{"compound": "KMo₃S₃", "space_group": "No. 176", "method": "DFT (r2SCAN)", "principal EFG component Vzz at the K site [×10²¹ V/m²]": 0.57, "(Vxx − Vyy)/Vzz at the K site": 0.00, "absolute value of eQV_zz/h at the potassium nucleus [MHz]": 0.829, "position of the highest-frequency peak in the potassium NQR spectrum [MHz]": 0.414, "principal EFG component Vzz at the Mo site [×10²¹ V/m²]": 6.77, "(Vxx − Vyy)/Vzz at the Mo site": 0.80}
{"compound": "Y2MgZr3N6", "space_group": "C2/m", "method": "DFT (r2SCAN)", "principal EFG component Vzz at the Y site [×10²¹ V/m²]": -2.21, "(Vxx − Vyy)/Vzz at the Y site": 0.30, "principal EFG component Vzz at the Mg site [×10²¹ V/m²]": -0.24, "(Vxx − Vyy)/Vzz at the Mg site": 0.26, "absolute value of eQV_zz/h at the magnesium nucleus [MHz]": 1.17, "position of the highest-frequency peak in the magnesium NQR spectrum [MHz]": 0.345}
{"compound": "YNi₄Pt", "space_group": "No. 216", "method": "DFT (r2SCAN)", "principal EFG component Vzz at the Y site [×10²¹ V/m²]": 0.00, "principal EFG component Vzz at the Ni site [×10²¹ V/m²]": 1.02, "(Vxx − Vyy)/Vzz at the Ni site": 0.00, "absolute value of eQV_zz/h at the nickel nucleus [MHz]": 3.98, "position of the highest-frequency peak in the nickel NQR spectrum [MHz]": 1.99, "principal EFG component Vzz at the Pt site [×10²¹ V/m²]": 0.00}
{"compound": "InGa", "space_group": "P21/m", "method": "DFT (r2SCAN)", "principal EFG component Vzz at the In site [×10²¹ V/m²]": 3.26, "(Vxx − Vyy)/Vzz at the In site": 0.84, "absolute value of eQV_zz/h at the indium nucleus [MHz]": 60.8, "position of the highest-frequency peak in the indium NQR spectrum [MHz]": 9.53, "principal EFG component Vzz at the Ga site [×10²¹ V/m²]": -2.56, "(Vxx − Vyy)/Vzz at the Ga site": 0.99}
{"compound": "NbPd₂Au", "space_group": "No. 59", "method": "DFT (r2SCAN)", "principal EFG component Vzz at the Nb site [×10²¹ V/m²]": 2.44, "(Vxx − Vyy)/Vzz at the Nb site": 0.76, "absolute value of eQV_zz/h at the niobium nucleus [MHz]": 18.9, "position of the highest-frequency peak in the niobium NQR spectrum [MHz]": 3.00, "principal EFG component Vzz at the Pd site [×10²¹ V/m²]": 1.24, "(Vxx − Vyy)/Vzz at the Pd site": 0.65}
{"compound": "Sr₃AgBiO₆", "space_group": "No. 167", "method": "DFT (r2SCAN)", "principal EFG component Vzz at the Ag site [×10²¹ V/m²]": -6.31, "(Vxx − Vyy)/Vzz at the Ag site": 0.00, "principal EFG component Vzz at the Sr site [×10²¹ V/m²]": -4.80, "(Vxx − Vyy)/Vzz at the Sr site": 0.67, "absolute value of eQV_zz/h at the strontium nucleus [MHz]": 35.4, "position of the highest-frequency peak in the strontium NQR spectrum [MHz]": 5.68}
{"compound": "Pd₅Si", "space_group": "No. 12", "method": "DFT (r2SCAN)", "principal EFG component Vzz at the Si site [×10²¹ V/m²]": -3.39, "(Vxx − Vyy)/Vzz at the Si site": 0.69}
{"compound": "SrNiF6", "space_group": "R-3", "method": "r²SCAN+U", "principal EFG component Vzz at the Sr site [×10²¹ V/m²]": 1.74, "(Vxx − Vyy)/Vzz at the Sr site": 0.00, "absolute value of eQV_zz/h at the strontium nucleus [MHz]": 12.8, "position of the highest-frequency peak in the strontium NQR spectrum [MHz]": 2.14, "principal EFG component Vzz at the Ni site [×10²¹ V/m²]": 0.27, "(Vxx − Vyy)/Vzz at the Ni site": 0.00}
{"compound": "Sr₂RhPt₃Bi₄", "space_group": "No. 115", "method": "r²SCAN+rVV10", "principal EFG component Vzz at the Sr site [×10²¹ V/m²]": 0.32, "(Vxx − Vyy)/Vzz at the Sr site": 0.10, "absolute value of eQV_zz/h at the strontium nucleus [MHz]": 2.35, "position of the highest-frequency peak in the strontium NQR spectrum [MHz]": 0.392, "principal EFG component Vzz at the Rh site [×10²¹ V/m²]": 1.68, "(Vxx − Vyy)/Vzz at the Rh site": 0.00}
{"compound": "LiPaCSe", "space_group": "No. 166", "method": "DFT (r2SCAN)", "principal EFG component Vzz at the Li site [×10²¹ V/m²]": 0.035, "(Vxx − Vyy)/Vzz at the Li site": 0.00, "absolute value of eQV_zz/h at the lithium nucleus [MHz]": 0.034, "position of the highest-frequency peak in the lithium NQR spectrum [MHz]": 0.017, "principal EFG component Vzz at the C site [×10²¹ V/m²]": -0.23, "(Vxx − Vyy)/Vzz at the C site": 0.00}
{"compound": "Ca₃MnTa₃N₈", "space_group": "No. 166", "method": "DFT (r2SCAN)", "principal EFG component Vzz at the Ca site [×10²¹ V/m²]": -3.72, "(Vxx − Vyy)/Vzz at the Ca site": 0.11, "absolute value of eQV_zz/h at the calcium nucleus [MHz]": 3.67, "position of the highest-frequency peak in the calcium NQR spectrum [MHz]": 0.786, "principal EFG component Vzz at the Mn site [×10²¹ V/m²]": -1.88, "(Vxx − Vyy)/Vzz at the Mn site": 0.00}
{"compound": "Pd₃Bi₂Te₂", "space_group": "No. 12", "method": "DFT (r2SCAN)", "principal EFG component Vzz at the Te site [×10²¹ V/m²]": -5.10, "(Vxx − Vyy)/Vzz at the Te site": 0.58}
{"compound": "Ti3PdO", "space_group": "I4/mcm", "method": "DFT (r2SCAN)", "principal EFG component Vzz at the O site [×10²¹ V/m²]": 1.10, "(Vxx − Vyy)/Vzz at the O site": 0.00, "absolute value of eQV_zz/h at the oxygen nucleus [MHz]": 0.682, "position of the highest-frequency peak in the oxygen NQR spectrum [MHz]": 0.205}
{"compound": "Ba3ZnSn3", "space_group": "C2/m", "method": "DFT (r2SCAN)", "principal EFG component Vzz at the Zn site [×10²¹ V/m²]": -2.07, "(Vxx − Vyy)/Vzz at the Zn site": 0.55, "absolute value of eQV_zz/h at the zinc nucleus [MHz]": 6.11, "position of the highest-frequency peak in the zinc NQR spectrum [MHz]": 1.74}
{"compound": "Pd2CuZn3Al3", "space_group": "P-62m", "method": "DFT (r2SCAN)", "principal EFG component Vzz at the Al site [×10²¹ V/m²]": -0.97, "(Vxx − Vyy)/Vzz at the Al site": 0.50, "absolute value of eQV_zz/h at the aluminum nucleus [MHz]": 3.42, "position of the highest-frequency peak in the aluminum NQR spectrum [MHz]": 0.983}
{"compound": "ZrIr₄Ga₃", "space_group": "No. 123", "method": "DFT (r2SCAN)", "principal EFG component Vzz at the Zr site [×10²¹ V/m²]": -4.21, "(Vxx − Vyy)/Vzz at the Zr site": 0.00, "absolute value of eQV_zz/h at the zirconium nucleus [MHz]": 17.9, "position of the highest-frequency peak in the zirconium NQR spectrum [MHz]": 5.37}
{"compound": "ScMg₂Pd₂", "space_group": "No. 12", "method": "DFT (r2SCAN)", "principal EFG component Vzz at the Sc site [×10²¹ V/m²]": 4.17, "(Vxx − Vyy)/Vzz at the Sc site": 0.10, "absolute value of eQV_zz/h at the scandium nucleus [MHz]": 22.2, "position of the highest-frequency peak in the scandium NQR spectrum [MHz]": 4.75, "principal EFG component Vzz at the Mg site [×10²¹ V/m²]": 0.37, "(Vxx − Vyy)/Vzz at the Mg site": 0.52}
{"compound": "C₆H₁₈B₃Cl₆N₃Si₃", "space_group": "No. 161", "method": "r²SCAN+rVV10", "principal EFG component Vzz at the N site [×10²¹ V/m²]": 3.53, "(Vxx − Vyy)/Vzz at the N site": 0.48, "absolute value of eQV_zz/h at the nitrogen nucleus [MHz]": 1.74, "position of the highest-frequency peak in the nitrogen NQR spectrum [MHz]": 1.52, "principal EFG component Vzz at the Si site [×10²¹ V/m²]": -8.41, "(Vxx − Vyy)/Vzz at the Si site": 0.61}
{"compound": "C₂₃H₁₂OS₂", "space_group": "No. 5", "method": "r²SCAN+rVV10", "principal EFG component Vzz at the O site [×10²¹ V/m²]": -17.8, "(Vxx − Vyy)/Vzz at the O site": 0.35, "absolute value of eQV_zz/h at the oxygen nucleus [MHz]": 11.0, "position of the highest-frequency peak in the oxygen NQR spectrum [MHz]": 3.23}
{"compound": "CoSF", "space_group": "No. 10", "method": "DFT (r2SCAN)", "principal EFG component Vzz at the S site [×10²¹ V/m²]": 20.4, "(Vxx − Vyy)/Vzz at the S site": 0.09, "absolute value of eQV_zz/h at the sulfur nucleus [MHz]": 34.3, "position of the highest-frequency peak in the sulfur NQR spectrum [MHz]": 17.2, "principal EFG component Vzz at the F site [×10²¹ V/m²]": -8.14, "(Vxx − Vyy)/Vzz at the F site": 0.15}
{"compound": "RbSnSbI₆", "space_group": "No. 149", "method": "r²SCAN+rVV10", "principal EFG component Vzz at the Rb site [×10²¹ V/m²]": -0.45, "(Vxx − Vyy)/Vzz at the Rb site": 0.00, "absolute value of eQV_zz/h at the rubidium nucleus [MHz]": 1.44, "position of the highest-frequency peak in the rubidium NQR spectrum [MHz]": 0.722, "principal EFG component Vzz at the Sn site [×10²¹ V/m²]": -0.155, "(Vxx − Vyy)/Vzz at the Sn site": 0.00}
{"compound": "SrPt2GaGe", "space_group": "P4/nmm", "method": "DFT (r2SCAN)", "principal EFG component Vzz at the Sr site [×10²¹ V/m²]": 0.73, "(Vxx − Vyy)/Vzz at the Sr site": 0.00, "absolute value of eQV_zz/h at the strontium nucleus [MHz]": 5.37, "position of the highest-frequency peak in the strontium NQR spectrum [MHz]": 0.896, "principal EFG component Vzz at the Ga site [×10²¹ V/m²]": -3.79, "(Vxx − Vyy)/Vzz at the Ga site": 0.00}
{"compound": "CrCo2Ru", "space_group": "P4/mmm", "method": "DFT (r2SCAN)", "principal EFG component Vzz at the Cr site [×10²¹ V/m²]": 0.58, "(Vxx − Vyy)/Vzz at the Cr site": 0.00, "absolute value of eQV_zz/h at the chromium nucleus [MHz]": 2.09, "position of the highest-frequency peak in the chromium NQR spectrum [MHz]": 1.05, "principal EFG component Vzz at the Co site [×10²¹ V/m²]": -1.53, "(Vxx − Vyy)/Vzz at the Co site": 0.71}
{"compound": "triple perovskite NaBa₃Os₂O₉", "method": "DFT (r2SCAN)", "principal EFG component Vzz at the Na site [×10²¹ V/m²]": 0.10, "(Vxx − Vyy)/Vzz at the Na site": 0.00, "absolute value of eQV_zz/h at the sodium nucleus [MHz]": 0.251, "position of the highest-frequency peak in the sodium NQR spectrum [MHz]": 0.125}